CaReBr₅Cl [P1] by DFT (LDA) (remark: not the ground state; doubtful: it includes the strain energy of another functional's geometry) → heat of formation -1.23 eV/atom